Computed values

Within r²SCAN ΔSCF, the Te–Ga complex (TeSi–GaSi) in diamond cubic Si (charge +1, atom: Te with 3 Si at 2.60 Å and 1 Ga at 2.72 Å, part of the defect) (remark: such values missed their lab check, which had only other elements; one k-point can split like atoms by about 0.3 eV) is found to have a Te 3d BE shift referenced to the tellurium-on-silicon defect with charge +2 of -0.59 eV, an initial-state component of the Te 3d XPS chemical shift, referenced to tellurium substituting for silicon in the +2 charge state of -0.65 eV and a final-state contribution to the Te 3d core-level shift relative to Te on the Si site in charge state +2 of 0.06 eV.